Task: estimate the r2SCAN + spin-orbit coupling result for p-type conduction in tetragonal Sr5Si3 [I4/mcm, No. 140] (remark: The undoped crystal's own electrons and holes change the coefficient by 10 μV/K or more up to 10²¹ per cm³ at 300 K, up to 10²¹ at 600 K and up to 10²¹ at 900 K, and the second set's often at heavier doping and lower temperature too. Those values hang on the overlap, and on giving electrons and holes the same relaxation time. r2SCAN can close a real gap. HSE06 gives these bands no gap).
Answer: thermoelectric power (TEP) at 600 K with doping of 1e+18 per cubic centimetre 10 μV/K, thermoelectric power (TEP) at 600 K with doping of 1e+19 per cubic centimetre 10 μV/K, thermoelectric power (TEP) at 600 K with doping of 1e+20 per cubic centimetre 11 μV/K and thermoelectric power (TEP) at 600 K with doping of 1e+21 per cubic centimetre 12 μV/K

Q: What does r2SCAN + spin-orbit coupling give for p-type conduction in orthorhombic Ca(SCN)2·2H2O [Pnma, No. 62]?
A: The thermoelectric power (TEP) at 600 K with doping of 1e+18 per cubic centimetre is 770 μV/K, the thermoelectric power (TEP) at 600 K with doping of 1e+19 per cubic centimetre is 571 μV/K, the thermoelectric power (TEP) at 600 K with doping of 1e+20 per cubic centimetre is 373 μV/K and the thermoelectric power (TEP) at 600 K with doping of 1e+21 per cubic centimetre is 175 μV/K.

Q: What does HSE06 + spin-orbit coupling give for p-type conduction in triclinic Ca2ZrTiGe2O10 [P-1, No. 2]?
A: The thermoelectric power (TEP) at 600 K with doping of 1e+18 per cubic centimetre is 762 μV/K, the thermoelectric power (TEP) at 600 K with doping of 1e+19 per cubic centimetre is 564 μV/K, the thermoelectric power (TEP) at 600 K with doping of 1e+20 per cubic centimetre is 367 μV/K and the thermoelectric power (TEP) at 600 K with doping of 1e+21 per cubic centimetre is 182 μV/K.

Task: estimate the HSE06 + spin-orbit coupling result for mobile electrons in tetragonal NH4AgMoS4 [I-4, No. 82].
Answer: thermoelectric power (TEP) at 600 K with doping of 1e+18 per cubic centimetre -701 μV/K, thermoelectric power (TEP) at 600 K with doping of 1e+19 per cubic centimetre -503 μV/K, thermoelectric power (TEP) at 600 K with doping of 1e+20 per cubic centimetre -310 μV/K and thermoelectric power (TEP) at 600 K with doping of 1e+21 per cubic centimetre -148 μV/K

Q: What does r2SCAN + spin-orbit coupling give for p-type conduction in hexagonal NdCdGa [P-62m, No. 189] (remark: The undoped crystal's own electrons and holes change the coefficient by 10 μV/K or more up to 10²⁰ per cm³ at 300 K, up to 10²¹ at 600 K and up to 10²¹ at 900 K, and the second set's often at heavier doping and lower temperature too. Those values, of which some even have their sign reversed, hang on the overlap, and on giving electrons and holes the same relaxation time. r2SCAN can close a real gap. In the DFT code and without spin-orbit coupling, HSE06 gives these bands no gap)?
A: The thermoelectric power (TEP) at 600 K with doping of 1e+18 per cubic centimetre is -28 μV/K, the thermoelectric power (TEP) at 600 K with doping of 1e+19 per cubic centimetre is -28 μV/K, the thermoelectric power (TEP) at 600 K with doping of 1e+20 per cubic centimetre is -24 μV/K and the thermoelectric power (TEP) at 600 K with doping of 1e+21 per cubic centimetre is 45 μV/K.

Q: What does r2SCAN + spin-orbit coupling give for electrons in MgHgSeS [R3m] (remark: The undoped crystal's own electrons and holes change the coefficient by 10 μV/K or more up to 10¹⁸ per cm³ at 900 K, and the second set's often at heavier doping and lower temperature too. Those values hang on the gap, and on giving electrons and holes the same relaxation time. r2SCAN usually makes a gap too narrow. HSE06 gives these bands a gap of 1.12 eV)?
A: The thermoelectric power (TEP) at 600 K with doping of 1e+18 per cubic centimetre is -309 μV/K, the thermoelectric power (TEP) at 600 K with doping of 1e+19 per cubic centimetre is -137 μV/K and the thermoelectric power (TEP) at 600 K with doping of 1e+20 per cubic centimetre is -45 μV/K.

Q: What does r2SCAN + spin-orbit coupling give for holes in BiTeO4 [Cc]?
A: The thermoelectric power (TEP) at 600 K with doping of 1e+18 per cubic centimetre is 750 μV/K, the thermoelectric power (TEP) at 600 K with doping of 1e+19 per cubic centimetre is 552 μV/K, the thermoelectric power (TEP) at 600 K with doping of 1e+20 per cubic centimetre is 354 μV/K and the thermoelectric power (TEP) at 600 K with doping of 1e+21 per cubic centimetre is 159 μV/K.

Q: What does HSE06 + spin-orbit coupling give for p-type conduction in rhombohedral KIn3Cr2O8(OH)6 [R-3m, No. 166]?
A: The thermoelectric power (TEP) at 600 K with doping of 1e+18 per cubic centimetre is 642 μV/K, the thermoelectric power (TEP) at 600 K with doping of 1e+19 per cubic centimetre is 444 μV/K, the thermoelectric power (TEP) at 600 K with doping of 1e+20 per cubic centimetre is 247 μV/K and the thermoelectric power (TEP) at 600 K with doping of 1e+21 per cubic centimetre is 72 μV/K.

Q: What does r2SCAN + spin-orbit coupling give for holes in K2TiF6 [P63mc] (remark: The holes are so heavy that they may hop rather than move in bands, which the calculation assumes)?
A: The thermoelectric power (TEP) at 600 K with doping of 1e+18 per cubic centimetre is 897 μV/K, the thermoelectric power (TEP) at 600 K with doping of 1e+19 per cubic centimetre is 699 μV/K, the thermoelectric power (TEP) at 600 K with doping of 1e+20 per cubic centimetre is 500 μV/K and the thermoelectric power (TEP) at 600 K with doping of 1e+21 per cubic centimetre is 303 μV/K.

Task: estimate the r2SCAN + spin-orbit coupling result for holes in BaGeTeO6 [P-6c2].
Answer: thermoelectric power (TEP) at 600 K with doping of 1e+18 per cubic centimetre 789 μV/K, thermoelectric power (TEP) at 600 K with doping of 1e+19 per cubic centimetre 591 μV/K, thermoelectric power (TEP) at 600 K with doping of 1e+20 per cubic centimetre 394 μV/K and thermoelectric power (TEP) at 600 K with doping of 1e+21 per cubic centimetre 205 μV/K

Q: What does HSE06 + spin-orbit coupling give for mobile electrons in orthorhombic gallium(III) sulfide [Imm2, No. 44]?
A: The thermoelectric power (TEP) at 600 K with doping of 1e+18 per cubic centimetre is -417 μV/K, the thermoelectric power (TEP) at 600 K with doping of 1e+19 per cubic centimetre is -227 μV/K and the thermoelectric power (TEP) at 600 K with doping of 1e+20 per cubic centimetre is -94 μV/K.

Task: estimate the r2SCAN + spin-orbit coupling result for mobile electrons in tetragonal ZrOTe [P4/nmm, No. 129] (remark: The undoped crystal's own electrons and holes change the coefficient by 10 μV/K or more up to 10¹⁸ per cm³ at 600 K and up to 10²⁰ at 900 K, and the second set's often at heavier doping and lower temperature too. Those values, of which some even have their sign reversed, hang on the gap, and on giving electrons and holes the same relaxation time. r2SCAN usually makes a gap too narrow. HSE06 gives these bands a gap of 1.03 eV).
Answer: thermoelectric power (TEP) at 600 K with doping of 1e+18 per cubic centimetre -447 μV/K, thermoelectric power (TEP) at 600 K with doping of 1e+19 per cubic centimetre -538 μV/K, thermoelectric power (TEP) at 600 K with doping of 1e+20 per cubic centimetre -346 μV/K and thermoelectric power (TEP) at 600 K with doping of 1e+21 per cubic centimetre -165 μV/K

Task: estimate the r2SCAN + spin-orbit coupling result for mobile electrons in orthorhombic CaZnO2 [Pnma, No. 62].
Answer: thermoelectric power (TEP) at 600 K with doping of 1e+18 per cubic centimetre -456 μV/K, thermoelectric power (TEP) at 600 K with doping of 1e+19 per cubic centimetre -262 μV/K and thermoelectric power (TEP) at 600 K with doping of 1e+20 per cubic centimetre -100 μV/K

Task: estimate the r2SCAN + spin-orbit coupling result for p-type conduction in antifluorite rubidium telluride (remark: The holes are so heavy that they may hop rather than move in bands, which the calculation assumes).
Answer: thermoelectric power (TEP) at 600 K with doping of 1e+18 per cubic centimetre 787 μV/K, thermoelectric power (TEP) at 600 K with doping of 1e+19 per cubic centimetre 588 μV/K, thermoelectric power (TEP) at 600 K with doping of 1e+20 per cubic centimetre 390 μV/K and thermoelectric power (TEP) at 600 K with doping of 1e+21 per cubic centimetre 190 μV/K

Q: What does r2SCAN + spin-orbit coupling give for electrons in GeP3 [R-3m] (remark: The undoped crystal's own electrons and holes change the coefficient by 10 μV/K or more up to 10²¹ per cm³ at 300 K, up to 10²¹ at 600 K and up to 10²¹ at 900 K, and the second set's often at heavier doping and lower temperature too. Those values, of which some even have their sign reversed, hang on the overlap, and on giving electrons and holes the same relaxation time. r2SCAN can close a real gap. HSE06 gives these bands no gap)?
A: The thermoelectric power (TEP) at 600 K with doping of 1e+18 per cubic centimetre is 6 μV/K, the thermoelectric power (TEP) at 600 K with doping of 1e+19 per cubic centimetre is 6 μV/K, the thermoelectric power (TEP) at 600 K with doping of 1e+20 per cubic centimetre is 6 μV/K and the thermoelectric power (TEP) at 600 K with doping of 1e+21 per cubic centimetre is 7 μV/K.

Q: What does r2SCAN + spin-orbit coupling give for mobile electrons in monoclinic BaMo2O4(PO4)2 [P21/c, No. 14] (remark: The electrons are so heavy that they may hop rather than move in bands, which the calculation assumes)?
A: The thermoelectric power (TEP) at 600 K with doping of 1e+18 per cubic centimetre is -819 μV/K, the thermoelectric power (TEP) at 600 K with doping of 1e+19 per cubic centimetre is -621 μV/K, the thermoelectric power (TEP) at 600 K with doping of 1e+20 per cubic centimetre is -422 μV/K and the thermoelectric power (TEP) at 600 K with doping of 1e+21 per cubic centimetre is -225 μV/K.